Calculated properties

compound & symmetry & theory & strain at the best simple match to hexagonal BN(0001) that keeps its symmetry [%] \\
\hline
Ac2Co15Br2 (actinium cobalt bromide) & P-3 & DFT-r2SCAN & 1 \\
Th2Co15Br2 (thorium cobalt bromide) & P-3 & DFT-r2SCAN & 1.6 \\
CdI2-type CoBr2 & - & DFT-r2SCAN & 15.6 \\